Computed values

Sr2SiGeH12 (R-3m)
functional: SCAN
remark: doubtful: the cell and its end members may not have kept one structure
E_mix (ref. SrGeH₆ and SrSiH₆, both R-3m): 0.989 meV/atom